Compound	Symmetry	System	Method	Specific surface energy [J/m2]
Ga3Al3Sb2PAs3	#8	(010) face, film 6.1 angstroms in thickness	r²SCAN	0.74